Re2P (Pnma) by r²SCAN+rVV10 → isotropic shear modulus 201 GPa, Young's modulus (isotropic average) 500 GPa, effective isotropic Poisson ratio 0.243, C11 686 GPa, C12 219 GPa, C13 208 GPa